First-principles data

HfMo4Ta5 (P4/mmm); r2SCAN; states at the Fermi level: 0.91 per eV per atom
ordered Zr0.5Ti0.5 (Pmma); r2SCAN; width of hyperbolic range: 0.00 eV; mean interband ε2 from 800 to 2500 nm: 47